Formula, Space group, Method, Bulk modulus [GPa]
Ca2BiBr, R-3m, PET-MAD-S 1.6 (machine-learned potential), 28
Cs2HgSe, "Fm-3m, cubic", vdW-DF2, 18